Formula; Symmetry; Theory; Average volume per atom [Å^3/atom]
Ga4NPAs2; I-4; GFN1-xTB (tight binding); 20.3